| Compound | Case | Functional | Remark | Result |
|---|---|---|---|---|
| acidic hydrolytic cleavage of the Ge-Ge linkage in the Ge cluster model Ge(OH)$_3$-GeH$_3$ with aqueous H$_3$O⁺ | 3 extra explicit H2O, [etchant] = 1 M, associative pathway | ωB97M-V/SMD//B3LYP-D4 | this method missed its lab check; probably too high, as the hydronium must stay beside the bond; ωB97M-V's barriers for Ge and SiGe are far above those from measured etch rates | Gibbs energy barrier at 25 °C (largest rise from the reactants or any minimum reached first) 208.1 kJ/mol; log10 of the Eyring rate per bond in s⁻¹ (25 °C, 1 mol/L of etchant) -23.7; log10 of the second-order Eyring rate constant per bond in L mol⁻¹ s⁻¹ (25 °C, dilute limit) -23.7 |
| aqueous Si-N bond scission in Si(NH$_2$)(OH)$_2$-NHSiH$_3$ (a cluster representing silicon nitride) by HF in the presence of H$_3$O⁺ | with 3 extra water molecules treated explicitly, 1 mol L⁻¹ preassembled etchant, via an associative pathway | PBE0-D3(BJ)/SMD//B3LYP-D4 | this method missed its lab check; probably overstates the barrier, as another protonated group would leave first; rough, as its top isn't a saddle; ωB97M-V's Si-N barriers are far below those from measured etch rates | Gibbs energy barrier at 25 °C (largest rise from the reactants or any minimum reached first) 22.9 kJ/mol; log10 of the Eyring rate per bond in s⁻¹ (25 °C, 1 mol/L of preassociated etchant) 8.8 |